{"compound": "triclinic Pd8PtAu3", "space_group": "No. 2", "method": "r2SCAN", "minimum Pd–Pd interatomic distance [angstrom]": 2.74, "shortest Pd–Pt distance [angstrom]": 2.77, "shortest Pd–Au distance [angstrom]": 2.79}
{"compound": "La2Cu4GaGe3", "space_group": "P-4m2", "method": "r2SCAN", "mean ε2 over 800–2500 nm (interband only, no Drude term)": 24}
{"compound": "Zn2NiF6", "space_group": "C2/m", "method": "r2SCAN+U", "total magnetic moment per atom [μB per atom]": 0.00}
{"compound": "orthorhombic CuPdO2", "space_group": "No. 47", "method": "r2SCAN", "Curie–Weiss θ [K]": -197}